Simulation summary

Q: What does r2SCAN+rVV10 give for W_4 cluster on the hydroxylated (-111) surface of monoclinic HfO<sub>2</sub> with 2.3 nm⁻² terminal OH and 2.3 nm⁻² bridging OH (lowest in energy among the flat-lying isomers)?
A: The shortest W-W distance within the cluster is 2.32 Å, the shortest distance to a surface O atom is 2.14 Å, the net Bader charge on the cluster is 0.65 e, the net Hirshfeld spin moment on the cluster is 0.0 μB and the adhesion energy against the free cluster frozen in this shape (positive if bound) is 6.46 eV.